According to harmonic transition-state theory on RPBE//rev-vdW-DF2, the reaction Al(N(CH3)2)Cl* → AlCl* + N(CH3)2* on Al/Ir-terminated IrAl(110) has a log10 of the forward rate constant in s⁻¹ (200 °C) of 2.8, a log10 of the forward rate constant in s⁻¹ (300 °C) of 4.5, a log10 of the forward rate constant in s⁻¹ (400 °C) of 5.7 and a log10 of the backward rate constant in s⁻¹ (300 °C, per site at unit coverages) of 9.6.
At the r2SCAN ΔSCF on r2SCAN+rVV10 geometries level, a Mo atom (bonded to 2 O and 2 Cl, and to 2 O of the surface) of intact adsorbed MoO2Cl2 on hydroxylated monoclinic HfO2(-111) surface (2.3 terminal OH/nm², 2.3 bridging OH/nm²) (surface coverage 0.76 nm⁻²) (remark: its lab check passed, but had no case like this; its calibration, in a metal, may not carry over; less sure, as electrons probably drifted into a level that the hole pulls down; functionals disagree widely; less sure for a transition metal in a compound) shows a core-level Mo 3d5/2 binding energy (from the vacuum level of the adsorbate-free surface, calibrated to one measured line) of 237.53 eV.
According to rev-vdW-DF2//r2SCAN+rVV10, the etch step (*O)Si(CH3)3 + HF(g) → (*O)SiF(CH3)2 + CH4(g) (HF replacing CH3) on α-cristobalite SiO2(101) surface with 2.4 trimethylsiloxy groups/nm² and 2.4 OH/nm² (1.63 nm² surface cell) (remark: r2SCAN+rVV10 missed its lab check on barriers) has an activation barrier (from the adsorbed state) of 1.57 eV, a transition-state energy (relative to the separated reactants) of 1.22 eV and a reverse barrier (from the adsorbed products) of 3.06 eV.
At the TASK on r2SCAN geometries level, heavily thallium-doped β-Ga2O3 (C2/m) with dopants occupying 4.17% of the gallium sites (1.6×10²¹ atoms/cm³) (periodic neutral impurity centers of C_1h symmetry, 6 O in the first coordination shell, pristine r2SCAN lattice vectors, non-SOC calculation) (remark: not checked against measurements) shows a shift of the valence band edge on doping (aligned at the host's cores) of 0.003 eV, a spectral weight kept by the valence band edge of 82 %, a share of the valence band edge on Tl of 2.7 %, a shift of the conduction band edge on doping (aligned at the host's cores) of -0.273 eV, a spectral weight kept by the conduction band edge of 91 % and a share of the conduction band edge on Tl of 16 %.
At the r2SCAN+rVV10 level, the arsenic interstitial (As(i)) in 1T-hafnium disulphide shows a Bader charge of the As atom (defect charge +1) of 0.45 e and a Bader charge of the As atom (defect charge -1) of -0.07 e.
According to DFT (r2SCAN), NiSi(010) in the MnP structure with 7.9 × 10^14 C atoms/cm², deposited at random and then annealed (mean value from 2 model surfaces, 114 Å² per periodic surface cell) has a mean Ni-C bond length between added atoms and the substrate of 2.05 Å and a mean Si-C bond length between added atoms and the substrate of 1.90 Å.
At the vdW-DF2 level, N2O/NH-terminated TiN(111), NH filling the next N layer (molecular adsorption, coverage 1.08 nm⁻²) (remark: not checked against measurements; an idealized termination) shows an adsorption energy (negative if bound) of -0.19 eV.
At the LAK on r2SCAN geometries level, cubic SiC (3C, F-43m) with 3.12% of the carbon atoms replaced by antimony (1.5×10²¹ cm⁻³) (neutral dopants in a periodic supercell, undoped r2SCAN lattice parameters, without SOC) (remark: not checked against measurements) shows a Fermi level above the conduction band edge (undoped host with as many electrons in jellium) of 0.631 eV.